First-principles data

Crystal; Symmetry; Method; Result
thallium lutetium telluride (TlLuTe2); R-3m; an optimally tuned hybrid (PBE-based, with a spin-orbit correction); computed excess of the least direct gap over the band gap, by the optimally tuned hybrid 1.02 eV
Gd2TiO5; Pnma; r²SCAN; "elongation of the equilibrium shape 1.21; flatness of the equilibrium shape 1.13; share of the equilibrium shape on its main form of face 51 %; mean surface energy of the equilibrium shape 1.005 J/m²; formation energy of a 5 nm particle -3.546 eV per atom; sphericity of the equilibrium shape 0.88"